DFT results

tetragonal Ga₄SnSb₂Te (I4̄2m), at 2 GPa; Hartree-Fock; average volume per atom 29.9 A^3/atom
monoclinic Cd₂Zn₂Se₃Te (Pm), +4.5% shear strain between [001] and [010]; PET-OMAD-S (machine-learned potential); lowest zone-center optical phonon frequency (negative if imaginary) 32.91 cm-1